First-principles data

With r2SCAN, we obtain for Ba2Ca3Al5Sn (space group P-6m2, hexagonal) an E_f of -0.45 eV/atom. Calculations on PmOI (space group P4/nmm) with r2SCAN+rVV10 shifted to the HSE06 gap (remark: 4f levels left out) yield a direct absorption edge (α = 1 μm⁻¹) of 5.23 eV, a computed absorption onset relative to the band gap of 0.59 eV, a direct absorption edge (α = 10 μm⁻¹) of 5.29 eV, an absorption coefficient at 589 nm from direct transitions of 0.00 per μm and an ideal solar cell efficiency for a 0.5 μm thick absorber with direct absorption only of 0.0 %. Calculations on CoSbAs (space group Pmn21, orthorhombic) with r2SCAN yield a minimum Co–As interatomic distance of 2.35 Å and a minimum Co–Sb interatomic distance of 2.52 Å. Calculations on Sr2CdSnCl8 (space group P2/m, monoclinic) with r2SCAN+rVV10 yield a hole mass mh at 2 degrees from [101] of 0.99 mₑ, a hole effective mass along [010] of 1.2 mₑ and a hole mass mh at 4 degrees from [10−1] of 6.0 mₑ. With r2SCAN+rVV10, we obtain for Cs2TaI5Cl (space group I4mm) a basal-plane hole effective mass of 5.9 mₑ and a hole effective mass along c of 23 mₑ. With r2SCAN+rVV10, we obtain for Fr6Te2Se (space group Immm, orthorhombic) an average QTAIM charge of Fr of 0.73 e, an average QTAIM charge of Te of -1.45 e and an average QTAIM charge of Se of -1.48 e. Calculations on Ti8CrBi2 (space group Immm, orthorhombic) with r2SCAN yield a worst-axis resistivity scaling figure of merit ρ0 × λ of 39.2 ×10⁻¹⁶ Ω m². With r2SCAN, we obtain for Y2ZrIn (space group P4/mmm, tetragonal) a partial DOS of Y 4d states at EF per eV and Y atom of 0.66, a partial DOS of Zr 4d states at EF per eV and Zr atom of 0.92, a partial DOS of In 5s states at EF per eV and In atom of 0.009 and a partial DOS of In 5p states at EF per eV and In atom of 0.19. Calculations on TiNbWIr (space group F-43m) with r2SCAN yield an E_f of -0.46 eV/atom. With r2SCAN+rVV10, we obtain for C2H4BrN3 (space group P21/c, monoclinic) an occupation n_4p per Br atom of 5.7 and an occupied Br 4p band center relative to the valence band maximum of -0.30 eV. With r2SCAN+rVV10 shifted to the HSE06 gap, we obtain for C10H8N2O2 (space group C2/c, monoclinic) a refractive index n (λ → ∞) of 1.94, an electronic dielectric constant of 3.75, an optical constant n at 589 nm of 2.03, a birefringence Δn at long wavelengths of 0.377, a birefringence Δn at 589 nm of 0.428 and an Abbe value of 13. Calculations on La2CuMnS5 (space group Cmc21, orthorhombic) with r2SCAN yield a plasma frequency of 0.91 eV, a r.m.s. Fermi speed of 1.39 ×10⁵ m/s, a ρλ of 88.9 ×10⁻¹⁶ Ω m², a plasma frequency along the direction where it is lowest of 0.54 eV, an ωp,max of 1.05 eV and a ρ × λ (best axis) of 68.0 ×10⁻¹⁶ Ω m². With r2SCAN, we obtain for BiGaO3 (space group P21/c, monoclinic) an energy separation between the two highest valence bands of 0.00 eV. With r2SCAN shifted to the HSE06 gap, we obtain for Sc(HPO4)(H2PO4)·H2O (space group P21/c, monoclinic) a direct absorption edge (α = 1 μm⁻¹) of 7.10 eV, a computed absorption onset relative to the band gap of 0.11 eV, a direct absorption edge (α = 10 μm⁻¹) of 7.27 eV, an absorption coefficient at 589 nm from direct transitions of 0.00 per μm and an ideal solar cell efficiency for a 0.5 μm thick absorber with direct absorption only of 0.0 %. Calculations on LaZr2Cu (space group P4mm, tetragonal) with r2SCAN yield an average volume per atom of 23.6 Å³ per atom. Calculations on C3H6N2O4 (space group P21/c, monoclinic) with r2SCAN+rVV10 yield an E_f of -0.41 eV/atom. Calculations on Pd3Pt2Zn (space group Cmmm, orthorhombic) with r2SCAN yield an average QTAIM charge of Pd of -0.02 e, an average QTAIM charge of Pt of -0.31 e and an average QTAIM charge of Zn of 0.68 e. With r2SCAN, we obtain for YPdGa5 (space group P4/mmm) a worst-axis resistivity scaling figure of merit ρ0 × λ of 21.3 ×10⁻¹⁶ Ω m². With r2SCAN, we obtain for RhIrPdPt (space group R3m, rhombohedral) an occupation n_5d per Pt atom of 8.9 and a platinum 5d band centre (filled states only, Fermi level at zero) of -3.57 eV. Calculations on Co6BP (space group C2, monoclinic) with HSE06 yield a computed energy gap of 0.00 eV. With r2SCAN+SOC, we obtain for AgCd3PS6 (space group Cc, monoclinic) an energy separation of the spin-split valence bands of 0.00 meV, a spin-splitting parameter α of the valence band of 0.08 eV Å and a conduction band spin-splitting energy of 0.00 meV. With r2SCAN+rVV10, we obtain for Hg2GaCl (space group P21/m, monoclinic) a plasma frequency of 3.37 eV, a r.m.s. Fermi speed of 10.0 ×10⁵ m/s, a ρλ of 45.3 ×10⁻¹⁶ Ω m², a plasma frequency along the direction where it is lowest of 0.89 eV, an ωp,max of 4.36 eV and a ρ × λ (best axis) of 28.7 ×10⁻¹⁶ Ω m². With r2SCAN, we obtain for Mg2Pd8Zn (space group P4/mmm) an average atomic basin volume of magnesium from Bader analysis of 5.4 Å³, an average atomic basin volume of palladium from Bader analysis of 18.6 Å³ and an average atomic basin volume of zinc from Bader analysis of 11.1 Å³. With r2SCAN+U, we obtain for CsK2WF6 (space group P21/c) a density of states effective mass for electrons of 0.35 mₑ, an effective DOS Nc (T = 300 K) of 5.2e+18 per cm³, an E(next same-spin CB) − E(lowest CB) of 1.23 eV, an energy separation to the opposite-spin conduction band minimum of 0.18 eV, a m*_DOS,h of 18 mₑ and a Nv at room temperature of 1.9e+21 per cm³.